Q: What does DFT (r2SCAN) give for an O atom (bonded to 2 In and 1 Zn; 3.09 Å from the defect) at an O vacancy holding one H (charge +1; as H on metal; the missing O was bonded to 4 In; nearest metals In at 2.2 Å, In at 2.3 Å, In at 2.5 Å, In at 2.5 Å and Ga at 3.5 Å) in low-density amorphous InGaZnO4 (5.53 g/cm³) (remark: not checked against measurements; a learned potential made the glass; without the cell's charged background, about 0.2 eV higher per unit of positive charge; with the core hole its sign may differ)?
A: The O 1s XPS binding energy shift (initial-state approximation) referenced to the mean of all O sites in the defect-free film is -0.20 eV and the initial-state contribution to the O 1s binding energy shift, referenced to the same atom with no defect present is 0.20 eV.